First-principles data

We ran HSEsol on a sheet of TlGaSeTe (space group R3m) (1 layer) (remark: doubtful) and found that its ionization energy is 5.58 eV. We ran PBEsol on a neutral Pt vacancy in MnFePtNi (space group P4mm) (32-atom cell) and found that its density of states within about 0.4 eV of the Fermi level is 0.935 states/eV per atom, its spin polarisation near the Fermi level is -29.75 %, its net spin moment of the cell is 59.09 μB and its largest spin moment on one atom is 3.379 μB. We ran LDA on Hf2TaNbTe8 (space group C2/m) and found that its density of states within about 0.4 eV of the Fermi level is 0.541 states/eV per atom. When a (11-20) slab of KSr2AsI2 (space group P-6m2) (d_slab = 6.7 Å) is calculated with PBEsol+D3(BJ), the electron affinity is 1.76 eV. We ran r2SCAN on substitutional In on the Si site (In_Si) (site 2 of 2) in VSiC2 (space group P3m1) (1/8 substitution) and found that its substitution energy is 2.99 eV. When Ga5Sb2P2As (space group Pm) is calculated with HSE06, the theoretical band gap is 1.00 eV. We ran LDA on substitutional P on the C site (PC) (site 6 of 6) in TiSiC2 (space group P3m1) (1/24 substitution) (remark: doubtful: the moment doesn't fit the electron count, so bands are partly filled on this k-mesh) and found that its net spin moment of the cell is 0.554 μB and its largest spin moment on one atom is 0.065 μB. We ran LDA on substitutional B on the C site (BC) (site 1 of 4) in Sn3C2Ge (space group P3m1) (doped with 8.33% boron) and found that its density of states within about 0.4 eV of the Fermi level is 0.121 states/eV per atom. When S substituting for C (site 1 of 3) in Zr3C2N (space group P-31m) (1 in 12) is calculated with PBE+rVV10L, the density of states within about 0.4 eV of the Fermi level is 0.344 states/eV per atom. When a (100) slab of TiNbO4 (space group I-4m2) (d_slab = 5.9 Å) is calculated with PBEsol, the magnetic moment is 0.02 μB per atom. When substitutional Ti on the Mn site (TiMn) in MnFeNi6 (space group Fm-3m) (1/4 substitution) is calculated with PBEsol, the lattice constant a is 7.009 Å, the mean distance from the doped site to its 12 nearest neighbours is 2.489 Å and the change in volume per atom is 0.513 %. When a two-dimensional crystal of indium(II) telluride is calculated with PBE, the ionization energy is 5.46 eV. We ran PBE on the (100) surface of C54 TiSi2 (space group Fddd) (6.0 Å film) and found that its surface energy is 2.11 J/m². When a (100) slab of CoCuAl2 (space group Pmn21) (d_slab = 6.2 Å) is calculated with PBEsol, the mean distance to the nearest neighbour is 2.432 Å, the distance between the film's outermost nuclei is 4.398 Å and the shortest distance between two atoms is 2.333 Å. We ran PBE on a (111) slab of AuBi2 (space group Fm-3m) (d_slab = 8.2 Å) and found that its mean distance to the nearest neighbour is 3.037 Å, its distance between the film's outermost nuclei is 5.989 Å and its shortest distance between two atoms is 3.027 Å. When Ti4Pt4Sn3Pb (space group P-43m) is calculated with PBEsol, the electron effective mass is 0.60 electron masses.